Calculated properties

crystal, system, functional, remark, "Hirshfeld spin population of Sb, N↑ − N↓ [Bohr magnetons]", M_tot [Bohr magnetons]
Sb (single atom) / free-standing pristine 1L 1T-TiS2, at its final position after adsorption, r2SCAN+rVV10, the spin state depends on the k-mesh, 0.02, 2.03
Sb (single atom) / free-standing pristine 1L 1T-ZrS2, at its final position after adsorption, r2SCAN+rVV10, the spin state depends on the k-mesh, 0.01, 1